HSE gives an N vacancy with added O near the interface of SiO2 on Si3N4 (model 2) (in the amorphous Si3N4, 0.0 Å away from interface 1) (remark: one site in one model; not checked against measurements) an E_reaction (passivation, O2 reservoir) at EF = E_midgap of amorphous Si3N4, negative for exothermic of -4.65 eV and a passivation reaction energy (negative if exothermic) from H2O, releasing H2, Fermi level at mid-gap of amorphous Si3N4 of -2.04 eV.
TASK predicts that a Ga vacancy near the interface of Al2SiO5 on GaN(0001) (4.1 Å into the GaN from interface 2, the N face, (000-1), of GaN against Al2SiO5, at a site bonded to 4 N) (remark: one site in one model; a metastable level in HSE06; the defect moves or rebonds away from this site; not converged with the cell's size; the same calculation in HSE06 missed its lab check) has a thermodynamic charge transition level ε(+3/+1) referenced to the GaN valence band maximum of 0.23 eV and a thermodynamic charge transition level ε(+2/+1) referenced to the GaN valence band maximum of 0.16 eV.
r²SCAN predicts that a vacant O site with NH introduced, near the interface of amorphous Al2O3 on amorphous InGaZnO4 (in the amorphous Al2O3, 0.6 Å away from interface 1) (remark: one site in one model; a lower structure may be missing; the passivant doesn't stay bonded at the defect; its depth differs with its charge; not checked against measurements) has a NH binding energy Eb (vs. free radical, positive = bound, EF at a-InGaZnO4 midgap) of 1.70 eV and a binding energy of NH relative to the free radical (Fermi energy at the a-InGaZnO4 conduction-band minimum, positive if favourable) of 3.21 eV.
HSE06 on r2SCAN+rVV10 geometries predicts that tetragonal-phase Hf0.5Zr0.5O2 with space group P42/nmc (lattice-matched to the polar phase's (101) plane under -2% biaxial strain, own minimum-energy orientation, cation disorder from a single Hf16Zr16O64 SQS) (remark: not checked against measurements) has a calculated bandgap energy of 5.97 eV.
harmonic transition-state theory on r2SCAN+rVV10//rev-vdW-DF2 predicts that Ru(CH3)Cl(CO)3(ads) → RuCl(CO)3(ads) + CH3(ads) on mixed-terminated (Al/Ru) RuAl(110) (remark: the same calculation in rev-vdW-DF2 missed its lab check on barriers; the slab's lower magnetic state isn't used) has a log10 of the forward rate constant in s⁻¹ at 200 °C of 1.3, a log10 of the forward rate constant in s⁻¹ at 300 °C of 3.4, a log10 of the forward rate constant in s⁻¹ at 400 °C of 4.9 and a common logarithm of the rate constant of the back reaction in s⁻¹ per site, at 300 °C and unit coverages of 1.7.
RPBE//rev-vdW-DF2 gives the reaction H2O* + Cl* → HCl* + OH* on Al-terminated NiAl(100) (remark: freeing the products takes more than this barrier; a lower minimum lies just before the saddle; no saddle, and the path may rise further; a reactant or product has no intact minimum) a ΔE_max of the proposed path vs. separately adsorbed reactants of 0.71 eV.
harmonic transition-state theory on RPBE//rev-vdW-DF2 predicts that the reaction AlH3(N(CH3)3)* → AlH3* + N(CH3)3* on Al-terminated Ni2Al3(10-11) (remark: the barrier may be too low, as DFT didn't follow the whole path) has a log10 of the forward rate constant in s⁻¹ at 200 °C of 4.6, a log10 of the forward rate constant in s⁻¹ at 300 °C of 6.2, a log10 of the forward rate constant in s⁻¹ at 400 °C of 7.3, a common logarithm of the rate constant of the back reaction in s⁻¹ per site, at 300 °C and unit coverages of 7.1 and a log10 of the reaction probability per gas-surface collision at 300 °C of -1.1.
r2SCAN+rVV10 on rescaled r2SCAN geometries gives C in an interstitial position in hexagonal pentatitanium trisilicide (P6_3/mcm) (preferred site, C with 6 Ti nearest neighbors, CH4 as C source and H2 as by-product) (remark: not checked against measurements) a solution energy E_sol excluding zero-point energy of -0.84 eV and a ZPE-corrected solution energy (ZPE from r2SCAN) of -1.41 eV.
r2SCAN+rVV10 predicts that an O atom (in Cl3MoO; bonded to Mo) of the adsorbed product of the step MoOCl4 → MoOCl3* + Cl* on adsorbate-free Pt(111) (θ = 0.94 nm⁻²) (remark: the program warned about the relaxation's electronic state; the product may have lower forms) has a bonded O–Mo distance of 1.66 Å and a vertical distance above the highest heavy atom of the adsorbate-free surface of 3.1 Å.
r²SCAN predicts that an O atom (bonded to 3 In; 3.09 Å from the defect) at an O vacancy (charge +2; the missing O was bonded to 3 In; nearest metals In at 2.3 Å, In at 2.4 Å, In at 2.4 Å, In at 3.2 Å and In at 3.5 Å) in amorphous In-Zn mixed oxide with a molar In-to-Zn ratio of 5:1 (remark: not checked against measurements; a learned potential made the glass; without the cell's charged background, about 0.2 eV higher per unit of positive charge; with the core hole its sign may differ) has an O 1s binding energy shift in the initial-state approximation, relative to the O mean in the pristine film of -0.07 eV and an initial-state O 1s core-level binding energy shift relative to the same atom in the defect-free structure of 0.17 eV.
r²SCAN predicts that molybdenum at the coincidence-lattice interface of rhodium (111) with the nitrogen-terminated (111) face of TiN (1 solute per 1.00 nm², 16:13 surface unit cell match, twist angle 13.9°, TiN strain -0.4% and -0.4%) (remark: this method missed its lab check; an idealized interface, with no sites tried inside the TiN; the host has moments that may be an artifact) has a Rice-Wang embrittlement energy per solute atom, signed negative for embrittlers and positive for cohesion enhancers, solute ending up on the TiN fracture surface of 0.84 eV and a change in ideal work of separation per unit area on solute segregation, solute remaining on the TiN surface of 0.13 J/m².
RPBE//r2SCAN+rVV10 predicts that the reaction SiHCl3(g) + H* → SiHCl2* + HCl(g) (exchange with a surface group; the molecule's Si atom gives one of its own H atoms to the leaving group, and takes the surface's) at a surface Sn atom next to Ge on H-covered Ge(001)-2×1 (2.56 nm² cell) (remark: not checked against measurements) has an adsorption energy before reaction (negative if bound) of 0.24 eV, a reaction energy from separated reactants to separated products of 0.70 eV, a pre-desorption reaction energy, from separated reactants to adsorbed products of 0.86 eV and a desorption energy of the gaseous product of -0.16 eV.
HSE predicts that Gd on Ge's site in alpha-quartz GeO2 (P3121) (remark: the host's gap may be too narrow; not checked against measurements; 4f levels left out) has a (2+/+) level relative to the valence band maximum of 1.78 eV, a (2+/+) level's depth below the conduction band minimum of 3.81 eV, a (+/-) level relative to the valence band maximum of 2.00 eV and a (+/-) level's depth below the conduction band minimum of 3.59 eV.
RPBE//rev-vdW-DF2 gives the reaction cyclo[CH(SiI)CHCHCHCH]* → cyclo[CH(Si)CHCHCHCH]* + I* on Si-terminated ZrSi2(021) (axes c < a < b) an energy barrier for the surface reaction from the adsorbed initial state of 0.05 eV.
r2SCAN+rVV10 gives the reaction Si-C + HCl → Si-Cl + H-C of one molecule with one Si-C bond in amorphous SiOCN with 11 at.% H (Si40O40N18C10H14 model) (at one 2.03 Å bond picked for a low transition state, with the attacked Si bonded to 1 O, 1 N and 2 C, and the leaving C to 4 Si at angles of 99°, 115° and 116° to the bond, at the transition state) (remark: the glass is a bond-switching model; the highest of 2 saddles) an imaginary frequency (rest of the glass fixed) of 725 cm⁻¹, a distance between the attacked Si and the leaving C of 2.28 Å, a distance between the attacked Si and the Cl of the molecule of 3.18 Å, a distance between the attacking molecule's chlorine and the transferring hydrogen of 1.77 Å and a d(C_leaving–H_transferred) of 1.34 Å.
GGA-PBEsol gives the clean Ta-terminated θ-TaN(0001) surface with an adsorbed Mn_6 cluster (non-reacted adsorption configuration) (remark: the same calculation in r2SCAN+rVV10 missed its lab check; a larger cell may hold a lower, longer shape; the program warned about an electronic state; its magnetic state differs between methods) an energy of the heaped or upright form relative to the flat-lying form of 1.13 eV.
HSE06 on r2SCAN geometries gives an H atom (of a hydroxyl; nearest O at 0.971 and 2.04 Å; its O has Ga at 1.91 Å (which has 5 O), Zn at 2.07 Å (5 O)) at interstitial H (charge +1; as a hydroxyl; nearest metals Ga at 2.3 Å, Ga at 2.4 Å, Zn at 2.5 Å, Zn at 2.9 Å and Ga at 3.1 Å) in amorphous 1:3:2 indium-gallium-zinc oxide (remark: such values missed their lab check, which had only other elements; a learned potential made the glass; includes a lasting rearrangement of the glass) a ²H QCC (C_Q) of 0.278 MHz and a ηQ of 0.07.
rev-vdW-DF2 gives Ru(C6H6)(chd)* → Ru(cyclo[CCHCHCHCHCH])(chd)* + H* on Ru(0001), CN precoverage 2.5 nm⁻² (1.59 nm² cell, chd: 1,3-cyclohexadiene) (remark: this method missed its lab check on clean surfaces' barriers; an adsorbate's ring lies on the surface, and has nearly left its metal) a reverse activation barrier from the separately adsorbed products of 3.59 eV.
harmonic transition-state theory on optB88-vdW//rev-vdW-DF2 predicts that CH3OH* decomposition to CH2OH* + H* over Rh(211) in the presence of coadsorbed ethylcyclopentadienyl (EtCp) at 1.7 nm⁻² (1.78 nm² of surface per periodic cell) (remark: the same calculation in rev-vdW-DF2 missed its lab check on clean surfaces' barriers) has a log10 of the forward rate constant in s⁻¹ at 200 °C of 6.3, a log10 of the forward rate constant in s⁻¹ at 300 °C of 7.2, a log10 of the forward rate constant in s⁻¹ at 400 °C of 7.9 and a common logarithm of the rate constant of the back reaction in s⁻¹ per site, at 300 °C and unit coverages of 5.5.
r2SCAN+rVV10 predicts that a C atom (bonded to H and 2 O) of intact adsorbed HCOOH on hydroxyl-covered β-Ga2O3(010) slab with 5.8 terminal and 5.8 bridging OH per nm² of surface (θ = 0.73 nm⁻²) (remark: partly dissociated, with a bond stretched by over 18%; at best metastable, as a reacted form is lower) has a bonded C–H distance of 1.10 Å, a shortest C–O bond length of 1.25 Å, a d_max(C–O) of 1.26 Å and a vertical distance above the highest heavy atom of the adsorbate-free surface of 0.6 Å.
PBE0-D3(BJ)//ωB97X-D3(BJ) predicts that the gas-phase dissociative ionization e⁻ + Co(CO)(NO)(thf) → Co(CO)(thf)⁺ + NO + 2 e⁻ (thf: tetrahydrofuran) (remark: not checked against measurements; the double hybrid and the other functionals disagree) has a thermochemical threshold Eth(0 K) of 7.47 eV.
r2SCAN+rVV10 gives the reaction O-AlEt2* + H2O2 → O-AlEt(OOH)* + C2H6 (co-reactant's ligand exchange; following O-H* + AlEt3 → O-AlEt2* + C2H6; the grafted Al is bonded to one O and one OH of the surface) on (101) surface of α-cristobalite SiO2 with 4.9 Q³ silanols per nm² (calculated in a cell of 1.63 square nanometers) a highest occupied level of the slab relative to the vacuum level before the reaction of -5.91 eV, a lowest unoccupied orbital energy of the unreacted slab on the vacuum scale of -1.64 eV and a transition-state shift in the cell's outward dipole with respect to the surface before the reaction step of 0.25 e Å.
r2SCAN+rVV10//rev-vdW-DF2 gives CH3OH* dissociation into CH3* and OH* on Cl-precovered Ir(111) (7.8 Cl/nm²) (1.03 nm² of surface per periodic cell) (remark: not checked against measurements; the layer rearranges into a higher form than its reference, and a lower one may exist; the search may have missed a lower arrangement of the layer) a ΔEr (each adsorbed species calculated separately) of 0.70 eV.
HSE gives Be migration by the vacancy mechanism in MgO (Fm-3m) (path: the lowest for long-range travel, on Mg's site, paired with a vacancy of Mg, charge -2) (remark: not checked against measurements) a migration energy barrier of 1.93 eV.
LAK on r2SCAN geometries gives a Zn atom (bonded to 4 O; 1.80 Å from the defect) at an O vacancy (charge +2; the missing O was bonded to 1 In, 1 Ga and 1 Zn; nearest metals Zn at 1.8 Å, In at 2.3 Å, Ga at 2.5 Å, Ga at 3.5 Å and In at 4.0 Å) in a-InGaZnO4 at a low density of 5.24 g/cm³ (remark: such values missed their lab check; a learned potential made the glass; includes a lasting rearrangement of the glass) a C_Q (e²qQ/h) of ⁶⁷Zn of -22.4 MHz.
r2SCAN+rVV10 gives the reaction Se-Se + H2O → Se-OH + H-Se of one molecule with one Se-Se bond in glassy As2Se3 (typical single bond, r = 2.36 Å, attacked Se (1 Se, 1 As), leaving Se (1 Se, 1 As, 108° to the bond)) (remark: barely checked against measurements; a learned potential made the glass; probably about 0.2 eV too low, to judge by coupled cluster on molecules; the highest of 2 saddles) an energy of the activated complex relative to the free gas and the bare glass of 2.18 eV and an activation energy Ea from the lowest-energy pre-reaction state at the bond of 2.58 eV.
PBEsol ΔSCF on r2SCAN geometries predicts that an O atom (bonded to 1 Si at 1.66 Å and 1 Ta at 1.92 Å with an angle of 141°; 2.7 Å from the defect's centre; 2.2 Å into the amorphous SiO2 from the electrode's outer plane) at interstitial N (2.0 Å into the amorphous SiO2 from the electrode's outer plane) in a stack of amorphous SiO2 sandwiched between TaN(001) electrodes with 4.0 additional O atoms/nm² (remark: atoms' shifts narrowly missed their lab check; one small model of the interface; atoms move off their sites) has an O 1s chemical shift relative to the same atom in the absence of the defect of -1.69 eV, an initial-state part of the defect-induced O 1s BE shift (same atom, with vs. without the defect) of -0.52 eV and a final-state term of ΔEB(O 1s) relative to the same atom in the defect-free model of -1.17 eV.
DLPNO-CCSD(T)/CBS//B3LYP-D4 plus ωB97M-V/SMD solvation gives the reaction H2O2 + Sn(OH)3(OSnF(OH)2) → SnF(OH)2(OOH) + Sn(OH)4 in aqueous solution (1 M in pure H2O, no dissociation, no explicit solvent waters) (remark: checked against only a few measurements) a free energy of reaction ΔGr (T = 25 °C) of 22.3 kJ mol⁻¹.
RPBE on r2SCAN geometries predicts that Mn on Al's site in ScAl (Pm-3m) (remark: not checked against measurements) has a Mn impurity formation energy, referenced to bulk Mn and bulk Al of 0.69 eV.
rev-vdW-DF2 predicts that SiHCl2 adsorbed on Si-terminated MnP-type RhSi(011) (axes b < a < c) precovered with 12.6 Si per nm² (1.58 nm² cell) (remark: the search may have missed a lower arrangement of the layer) has a net Bader charge of the adsorbate of -0.16 e, a work-function difference between the surface with and without the adsorbate of 0.09 eV and a highest harmonic vibrational frequency of the adsorbate of 2154 cm⁻¹.
DD-PBE0 on HSE06 geometries predicts that a pair made of a Ti substitutional on Hf and a Zr substitutional on Hf in orthorhombic hafnium oxide (Pca2_1) (charge -2, spin 1, about C1 symmetry, nucleus: Ti with 7 O at 2.15 to 2.40 Å, part of the defect and with the most spin) (remark: transition-metal guests' couplings missed their lab check; much of the isotropic part may be the PAW potential's error; the electron may be partly the host's own; the orbital term is left out, and may be large) has an isotropic part of the ⁴⁷Ti hyperfine tensor of 40.4 MHz.
transition-state theory on r2SCAN+rVV10 gives the reaction Hf-O + H2S → Hf-SH + H-O of one molecule with one Hf-O bond in glassy HfSiO4 (single representative site, r(Hf–O) = 2.07 Å, 6 O on the attacked Hf, 1 Si + 2 Hf on the leaving O, angles to the bond 100°/141°) (remark: not checked against measurements; a learned potential made the glass; the search is unsure in glasses with a metal; the attacked bond doesn't fully break; no tunnelling or back reaction) a common logarithm of the rate constant in s⁻¹ at T = 400 °C, given a molecule neighboring the bond of 8.8, a log10 per-bond rate (s⁻¹, equilibrated with 1 bar of gas, 400 °C) of -9.4, a common logarithm of the rate constant in s⁻¹ at T = 900 °C, given a molecule neighboring the bond of 10.6 and a log10 per-bond rate (s⁻¹, equilibrated with 1 bar of gas, 900 °C) of -3.4.